ScW2C3 [R-3m] | r²SCAN | logarithmic moment ω_log of the Eliashberg spectral function at the r2SCAN level 22.0 meV | r2SCAN London penetration depth λL in the clean limit 73 nm | r2SCAN superconducting coherence length in the clean limit 15 nm | spread of SC gap Δ(k) over the FS, r2SCAN 37 % | λ⟨ω²⟩ (r2SCAN) 1453 meV²
CdIn2SnP4 [I-42m], temperature: 300 | Boltzmann equation in r²SCAN+rVV10 | average lattice thermal conductivity at 300 K (r2SCAN+rVV10) 26.7 W/(m·K) | lattice thermal conductivity along the least conductive direction at 300 K (BTE, r2SCAN) 26.68 W/(m·K) | κph anisotropy ratio (max/min, 300 K, r2SCAN-BTE) 1.00 | mean fractional phonon linewidth at T = 300 K from r²SCAN Boltzmann transport calculations 0.37 % | off-diagonal fraction κOD/κL at 300 K (BTE, r2SCAN) 0.30 %